When HF-mediated Si–O bond scission in the SiO2 model cluster Si(OSiH3)3-OH in water (plus 3 explicit H2O, etchant conc. 1 M, proceeding associatively) is calculated with ωB97M-V/SMD//B3LYP-D4 (remark: this method missed its lab check), the free energy of activation ΔG_act (25 °C, max. rise from reactants or any prior minimum) is 59.2 kJ mol⁻¹, the decadic logarithm of the Eyring–Polanyi rate per bond in s⁻¹ at 25 °C with etchant at 1 mol dm⁻³ is 2.4 and the log_10 of the per-bond second-order Eyring rate constant (M⁻¹ s⁻¹) at 25 °C in the dilute limit is 2.4.